Calculated properties

ScIn2GaO6 in R3, #146 (biaxially strained by +2% in the (0001) plane) was studied in HSE06, where its calculated Eg equals 3.44 eV.

Experimentally, CdIn2S4 (Fd-3m) has a density of 4.934 g/cm³ (spinel, calculated from X-ray cell) and a = 10.797 Å (spinel). spinel cadmium indium sulfide was studied in PBEsol, where its density equals 4.905 g/cm^3, its ⟨dNN⟩ equals 2.547 angstrom, its a-axis lattice constant equals 10.84 angstrom and its average Cd-site bond length (4 nearest neighbors) equals 2.521 angstrom.

Within PBEsol, ordered In0.4Ga0.6Sb in I-4m2, #119 is found to have a formation energy from the elements of -0.09 eV atom⁻¹.

scandium tantalate in Cmmm, #65 was studied in PBE, where its wavenumber of the lowest-lying optical phonon at the Brillouin zone centre (negative if imaginary) equals -42.94 cm⁻¹ and its mean clamped-ion dielectric constant equals 5.282.

Ge2SbAlTe5 in P3m1, #156 (biaxially strained by -2% in the (0001) plane) was studied in r2SCAN0 (remark: doubtful: the step to a band edge, which was taken from another method's bands, may not hold here), where its calculated Eg equals 0.69 eV.

Within PET-OMAD-S (machine-learned potential), In4NP2As in Amm2, #38 (P = 8 GPa) is found to have an average volume per atom of 21.3 Å3/atom.

Within LDA, ordered In0.5Al1.5O3 in R3, #146 is found to have an average volume per atom of 9.3 Å3/atom.

Measurements on BaSnO3 (Pm-3m) find an electron mass of 0.4 m_e (film, 298 K, La-doped, epitaxial on (001) SrTiO3, from thermopower vs carrier density). Within PBE, cubic barium tin oxide in Pm-3m, #221 (under uniaxial strain of -1.5% in the [001] direction, other dimensions fixed) is found to have an electron effective mass of 0.14 m₀.